{"formula": "gas-phase dissociative ionization e⁻ + TaCl2(OMe) → TaCl2 + OCH3⁺ (rearranged) + 2 e⁻", "xc": "CCSD(T)//ωB97X-D3(BJ)", "remark": "not checked against measurements; a ground state's spin is unsure", "thermodynamic threshold energy at 0 K [eV]": 12.27}
{"formula": "the gas-phase ion-pair formation e⁻ + Sn(iPr)(NMe2)2 → Sn(iPr)(NMe2)⁺ + NMe2⁻ + e⁻", "xc": "r2SCAN-D4//ωB97X-D3(BJ)", "remark": "not checked against measurements", "thermodynamic threshold energy at 0 K [eV]": 7.69}
{"formula": "the gas-phase ion-pair formation e⁻ + WO2(NH2) → WO(NH2)⁺ + O⁻ + e⁻", "xc": "PBE0-D3(BJ)//ωB97X-D3(BJ)", "remark": "not checked against measurements; a ground state's spin is unsure", "thermodynamic threshold energy at 0 K [eV]": 13.62}
{"formula": "gas-phase ion-pair formation e⁻ + Se(NH2)(NEtMe) → Se(NEtMe)⁺ + NH2⁻ + e⁻", "xc": "r2SCAN-D4//ωB97X-D3(BJ)", "remark": "not checked against measurements", "thermodynamic threshold energy at 0 K [eV]": 9.07}
{"formula": "electron-impact ion-pair formation of Co⁺ and Cl⁻ from gas-phase CoCl", "xc": "B2GP-PLYP-D3(BJ)//ωB97X-D3(BJ)", "remark": "not checked against measurements; the double hybrid and the other functionals disagree; spin-contaminated; an electronic state is unsure", "thermodynamic threshold energy at 0 K [eV]": 7.15}
{"formula": "electron-impact cracking of Co(CO)2(NO)(N2) gas to Co(CO)(NO)(N2)⁺ + CO + 2e⁻", "xc": "PBE0-D3(BJ)//ωB97X-D3(BJ)", "remark": "not checked against measurements", "thermodynamic threshold energy at 0 K [eV]": 8.70}
{"formula": "gas-phase ion-pair formation e⁻ + HfCpCl3 → HfCl3⁺ + Cp⁻ + e⁻", "xc": "r2SCAN-D4//ωB97X-D3(BJ)", "remark": "not checked against measurements", "thermodynamic threshold energy at 0 K [eV]": 10.40}
{"formula": "gas-phase dissociative electron attachment e⁻ + MeCN → CN⁻ + CH3", "case": "parent molecule: acetonitrile", "xc": "ωB97M-V//ωB97X-D3(BJ)", "remark": "not checked against measurements", "thermodynamic threshold energy at 0 K [eV]": 1.35}
{"formula": "the gas-phase dissociative electron attachment e⁻ + SbO2Cl → SbO2⁻ + Cl", "xc": "PBE0-D3(BJ)//ωB97X-D3(BJ)", "remark": "not checked against measurements", "thermodynamic threshold energy at 0 K [eV]": -0.87}
{"formula": "dissociative electron ionisation of isolated CuCl(NH3) (products: CuCl, NH3⁺, 2 e⁻)", "xc": "PBE0-D3(BJ)//ωB97X-D3(BJ)", "remark": "not checked against measurements", "thermodynamic threshold energy at 0 K [eV]": 11.80}
{"formula": "gas-phase dissociative ionization e⁻ + AlH2(nPr) → AlH2⁺ + nPr + 2 e⁻", "xc": "ωB97M-V//ωB97X-D3(BJ)", "remark": "not checked against measurements", "thermodynamic threshold energy at 0 K [eV]": 10.32}
{"formula": "gas-phase dissociative ionization e⁻ + ScCl2(OMe) → ScCl(OMe)⁺ + Cl + 2 e⁻", "xc": "B2GP-PLYP-D3(BJ)//ωB97X-D3(BJ)", "remark": "not checked against measurements", "thermodynamic threshold energy at 0 K [eV]": 11.62}
{"formula": "gas-phase dissociative electron attachment e⁻ + Al(C5Me5)Me2 → Al(C5Me5)Me⁻ (rearranged) + CH3", "xc": "B2GP-PLYP-D3(BJ)//ωB97X-D3(BJ)", "remark": "not checked against measurements", "thermodynamic threshold energy at 0 K [eV]": 2.36}
{"formula": "the gas-phase ion-pair formation e⁻ + IrCp(NMe3) → IrCp⁻ + NMe3⁺ + e⁻", "xc": "PBE0-D3(BJ)//ωB97X-D3(BJ)", "remark": "not checked against measurements", "thermodynamic threshold energy at 0 K [eV]": 8.21}
{"formula": "the gas-phase dissociative ionization e⁻ + TiCpF → TiCp + F⁺ + 2 e⁻", "xc": "PBE0-D3(BJ)//ωB97X-D3(BJ)", "remark": "not checked against measurements; a ground state's spin is unsure", "thermodynamic threshold energy at 0 K [eV]": 24.03}
{"formula": "gas-phase dissociative ionization e⁻ + ZnH(OtBu) → Zn(OtBu)⁺ + H + 2 e⁻", "xc": "PBE0-D3(BJ)//ωB97X-D3(BJ)", "remark": "not checked against measurements", "thermodynamic threshold energy at 0 K [eV]": 11.28}
{"formula": "gas-phase ion-pair formation e⁻ + RhCp(CO) → Rh(CO)⁺ + Cp⁻ + e⁻", "xc": "CCSD(T)//ωB97X-D3(BJ)", "remark": "not checked against measurements; some of this molecule's thresholds have a large triples correction; a ground state's spin is unsure", "thermodynamic threshold energy at 0 K [eV]": 9.27}
{"formula": "dissociation of an isolated AsF2Cl molecule into AsF2 and Cl⁻ upon capture of a free electron", "xc": "ωB97M-V//ωB97X-D3(BJ)", "remark": "not checked against measurements", "thermodynamic threshold energy at 0 K [eV]": -0.11}
{"formula": "gas-phase electron-impact dissociative ionization SeF + e⁻ → F⁺ + Se + 2e⁻", "xc": "CCSD(T)//ωB97X-D3(BJ)", "remark": "not checked against measurements", "thermodynamic threshold energy at 0 K [eV]": 20.68}
{"formula": "gas-phase electron-impact dissociative ionization GeClI2 + e⁻ → Cl⁺ + GeI2 + 2e⁻", "xc": "ωB97M-V//ωB97X-D3(BJ)", "remark": "not checked against measurements", "thermodynamic threshold energy at 0 K [eV]": 15.19}
{"formula": "gas-phase electron–AlF(NH2) collision process yielding the Al(NH2)⁺ fragment ion, a neutral F atom and 2 free electrons", "xc": "ωB97M-V//ωB97X-D3(BJ)", "remark": "not checked against measurements", "thermodynamic threshold energy at 0 K [eV]": 13.22}
{"formula": "gas-phase dissociative ionization e⁻ + GaBr3(NHMe2) → GaBr2(NHMe2) + Br⁺ + 2 e⁻", "xc": "B2GP-PLYP-D3(BJ)//ωB97X-D3(BJ)", "remark": "not checked against measurements", "thermodynamic threshold energy at 0 K [eV]": 15.60}
{"formula": "the gas-phase ion-pair formation e⁻ + (CF3)2CHOH → (CF3)2COH⁺ + H⁻ + e⁻", "case": "parent molecule: hexafluoroisopropanol", "xc": "B2GP-PLYP-D3(BJ)//ωB97X-D3(BJ)", "remark": "not checked against measurements", "thermodynamic threshold energy at 0 K [eV]": 12.23}
{"formula": "gas-phase dissociative ionization e⁻ + AsCl2(NHMe) → AsCl2⁺ + NHMe + 2 e⁻", "xc": "B2GP-PLYP-D3(BJ)//ωB97X-D3(BJ)", "remark": "not checked against measurements", "thermodynamic threshold energy at 0 K [eV]": 11.39}